Crystal	Symmetry	Method	Remark	ω_max(Γ) [cm^-1]
tetragonal BGaP2	P-4m2	LDA	without LO-TO splitting	678